At the hybrid DFT (HSE06) level, the F_i–B_Ga center in gallium nitride (charge 0, spin 1/2, about Cs symmetry, nucleus: B with 1 F at 1.38 Å and 3 N at 1.62 to 1.63 Å, part of the defect, 3.38 Å from the atom with the most spin) shows an e²qQ/h for ¹¹B of 0.73 MHz, an asymmetry parameter of the electric-field-gradient (EFG) tensor of 0.06, a site spin magnetisation (Voronoi-cell integration) of 0.011 electrons, a spin-up minus spin-down s occupation in the atom's PAW sphere of 0.002 electrons and an atomic p spin population ρp (PAW sphere) of 0.011 electrons.
At the hybrid DFT (HSE06) level, the H_i–C_B center in boron nitride (space group F-43m) (charge +1, spin 1/2, about C3v symmetry, nucleus: B with 4 N at 1.54 to 1.62 Å, 2.58 Å from the atom with the most spin, mean of 6 alike) shows an e²qQ/h for ¹¹B of 0.79 MHz, an asymmetry parameter of the electric-field-gradient (EFG) tensor of 0.18, a site spin magnetisation (Voronoi-cell integration) of 0.006 electrons, a spin-up minus spin-down s occupation in the atom's PAW sphere of 0.001 electrons and an atomic p spin population ρp (PAW sphere) of 0.003 electrons.
According to hybrid DFT (HSE06), the P_Si–B_C center in 3C-silicon carbide (space group F-43m) (3C polytype, charge +1, spin 1/2, about Cs symmetry, nucleus: B with 1 P at 1.86 Å and 3 Si at 1.95 to 2.02 Å, part of the defect and with the most spin) (remark: probably depends on the cell's size) has an e²qQ/h for ¹¹B of 1.64 MHz, an asymmetry parameter of the electric-field-gradient (EFG) tensor of 0.71, a site spin magnetisation (Voronoi-cell integration) of 0.317 electrons, a spin-up minus spin-down s occupation in the atom's PAW sphere of 0.010 electrons and an atomic p spin population ρp (PAW sphere) of 0.181 electrons.